Crystal  Case  Functional  Remark  Initial-state In 1s binding-energy shift (relative to its element's mean in the defect-free film) [eV]  Initial-state In 1s binding-energy shift (relative to the same atom without the defect) [eV]
non-crystalline In–Ga–Zn oxide with [In]:[Ga]:[Zn] = 3:1:1  In atom (bonded to 4 O; 3.68 Å from the defect) at an O vacancy (charge 0; the missing O was bonded to 2 In and 2 Zn; nearest metals Zn at 1.4 Å, Zn at 1.5 Å, In at 2.4 Å, In at 2.6 Å and Zn at 3.6 Å)  r2SCAN meta-GGA  not checked against measurements; a learned potential made the glass; with the core hole its sign may differ  0.00  -0.04